{"formula": "InGaZnO4", "sg": "P2/m", "case": "Ag on Ga's site, Ga and Zn ordered in rows, charge -1, spin 1/2, about Cs symmetry, nucleus: Zn with 5 O at 2.00 to 2.13 Å, 3.12 Å from the atom with the most spin, mean of 2 alike", "xc": "HSE06", "remark": "the isotropic part lacks core polarization", "⁶⁷Zn isotropic hyperfine interaction A_iso [MHz]": -4.71, "axial hyperfine parameter b(⁶⁷Zn) (where A∥ = a + 2b) [MHz]": 0.11}
{"formula": "B4 ZnO", "case": "Mn at the Zn position, charge +1, spin 2, about Cs symmetry, nucleus: Zn with 4 O at 1.96 to 2.02 Å, 3.27 Å from the atom with the most spin, mean of 2 alike", "xc": "HSE06", "remark": "the isotropic part lacks core polarization", "⁶⁷Zn isotropic hyperfine interaction A_iso [MHz]": 1.02, "axial hyperfine parameter b(⁶⁷Zn) (where A∥ = a + 2b) [MHz]": 0.14}